First-principles data

At the EAM (force field) level, Mo2Ni in I4/mcm, #140 (ε_biax = +1.6% in the (001) plane, all other strains zero) shows an elastic strain energy of 13.29 meV/atom and a mean in-plane stress σ_∥ (positive = tensile) of 9.056 GPa.

According to PET-OMat-S (machine-learned potential), SrCu2O2 in I41/amd (+1% biaxial strain in the (001) plane) has an elastic strain energy of 0.793 meV/atom and a mean in-plane stress σ_∥ (positive = tensile) of 0.837 GPa.

At the DFT-r2SCAN level, CaV2O6 (calcium metavanadate) in C2/m, #12 (under biaxial strain of -2.4% in the (001) plane) shows an elastic strain energy of 5.462 meV/atom and a mean in-plane stress σ_∥ (positive = tensile) of -2.429 GPa.

At the HISS level, IrCu4Ag in P3m1 (+3% uniaxial strain along [11-20], other dimensions held) shows an elastic strain energy of 7.252 meV/atom and an axial stress under uniaxial loading (tensile positive) of 6.124 GPa.

According to PET-MAD-S 1.6 (machine-learned potential), CuMgRuZn in Pmmm, #47 (ε_biax = +3.6% in the (001) plane, all other strains zero) has an elastic strain energy of 30.54 meV/atom and a mean in-plane stress σ_∥ (positive = tensile) of 9.119 GPa.

At the SevenNet-0 (machine-learned potential) level, Sc6SnGeS4 in C2/m (-2% uniaxial strain along [010]) shows an elastic strain energy of 1.260 meV/atom and an axial stress under uniaxial loading (tensile positive) of -1.078 GPa.

At the PET-OMat-S (machine-learned potential) level, Ca2CuGe2 in C2/m, #12 (+1% [100] uniaxial strain, lateral dimensions fixed) shows an elastic strain energy of 0.616 meV/atom and an axial stress under uniaxial loading (tensile positive) of 0.905 GPa.

According to DFT-r2SCAN, SSn3 in Pmm2, #25 (under biaxial strain of +1% in the (001) plane) has an elastic strain energy of 1.801 meV/atom and a mean in-plane stress σ_∥ (positive = tensile) of 1.077 GPa.

According to r²SCAN+rVV10, As4GeSTe6 in P-3m1, #164 (under biaxial strain of +1.5% in the (0001) plane) has an elastic strain energy of 3.755 meV/atom and a mean in-plane stress σ_∥ (positive = tensile) of 1.461 GPa.

At the SevenNet-0 (machine-learned potential) level, Ag2Co2Ir3 in Cm, #8 (under biaxial strain of -0.8% in the (001) plane) (remark: doubtful: it relaxed to a cell whose proportions differ from the given one's by over 8%) shows an elastic strain energy of 0.464 meV/atom and a mean in-plane stress σ_∥ (positive = tensile) of -0.639 GPa.

According to DFT-r2SCAN, AgC2N3 in Cmcm (+2% uniaxial strain along [001], other dimensions held) has an elastic strain energy of 0.807 meV/atom and an axial stress under uniaxial loading (tensile positive) of 0.924 GPa.

According to SevenNet-l3i5 (machine-learned potential), AlMo4W in C2/m, #12 (under biaxial strain of -1% in the (001) plane) has an elastic strain energy of 2.670 meV/atom and a mean in-plane stress σ_∥ (positive = tensile) of -2.708 GPa.